Calculated properties

Crystal, Symmetry, System, Method, Remark, Result
MgCdTe2, I-42d, -, r2SCAN+rVV10, without LO-TO splitting, highest zone-center phonon frequency 263 cm⁻¹
Cu₂CdGeTe₃Se, Cm, p-type carriers, r2SCAN + SOC, "The undoped crystal's own electrons and holes change the coefficient by 10 μV/K or more up to 10¹⁹ per cm³ at 300 K, up to 10²⁰ at 600 K and up to 10²⁰ at 900 K, and the second set's often at heavier doping and lower temperature too. Those values, of which some even have their sign reversed, hang on the gap, and on giving electrons and holes the same relaxation time. r2SCAN usually makes a gap too narrow. HSE06 gives these bands a gap of 0.52 eV", "highest power factor over relaxation time (with a coefficient of at least 100 microvolt per K, 300 K) 4.6 ×10¹⁰ W/(m K² s); highest power factor over relaxation time (with a coefficient of at least 100 microvolt per K, 600 K) 18 ×10¹⁰ W/(m K² s)"